DFT results

Formula	Space group	Theory	Enthalpy of formation [eV per atom]
Au3GaO4	P-1	r2SCAN meta-GGA	-0.67